crystal	space group	system	method	result
ZrTiP2Cl2	Pm	sheet, 1 layer	r2SCAN+D3(BJ)	calculated smallest valence-to-conduction band gap at the same k-point 1.933 eV
Bi<sub>2</sub>Te<sub>2</sub>Se	R-3m	2D sheet, N = 2 layers	DFT-HSE06	CBM depth below vacuum 4.5 eV